Calculated properties

Task: estimate the r2SCAN-D4//ωB97X-D3(BJ) result for the gas-phase dissociative electron attachment e⁻ + SiHBrI2 → SiHBrI + I⁻ (remark: not checked against measurements).
Answer: thermodynamic energy threshold E_thr at 0 K -0.11 eV